binary-encounter-Bethe (BEB) theory on Hartree-Fock orbitals with an ωB97M-V threshold run on gaseous MoF5(hmds), name: (bis(trimethylsilyl)amido)pentafluoromolybdenum (remark: not checked against measurements) finished: electron-impact total ionization cross section (TICS) at 12 eV = 0.192 Å², electron-impact total ionization cross section (TICS) at 15 eV = 1.30 Å², electron-impact total ionization cross section (TICS) at 20 eV = 6.67 Å², electron-impact total ionization cross section (TICS) at 30 eV = 16.8 Å², electron-impact total ionization cross section (TICS) at 50 eV = 26.6 Å², electron-impact total ionization cross section (TICS) at 70 eV = 29.6 Å²